| crystal | system | theory | remark | isotropic ⁵¹V hyperfine coupling a [MHz] | axial ⁵¹V hyperfine coupling b (A∥ = a + 2b) [MHz] |
|---|---|---|---|---|---|
| 4H-carborundum | Sc dopant on a Si site next to a vanadium dopant on a Si site, 4H polytype, charge -1, spin 1/2, on the quasi-cubic site of Si and the quasi-cubic site of Si, about C1 symmetry, nucleus: V with 4 C at 1.88 to 2.00 Å, part of the defect and with the most spin | r2SCAN on HSE06 geometries | transition-metal guests' couplings missed their lab check; the orbital term is left out, and may be large | -15.0 | -79.0 |